| Formula | Space group | Case | Functional | BSE refractive index at 589 nm |
|---|---|---|---|---|
| ScBiO3 | #148 | - | G0W0+BSE | 2.579 |
| Mg5ZnO6 | P4/mmm | at 1.5 GPa | HSE06+BSE | 1.904 |
| ordered Sr0.5Ca0.5I2 | #10 | - | HSE06+BSE | 2.123 |
| YScO3 | Imma | - | HSE06+BSE | 2.157 |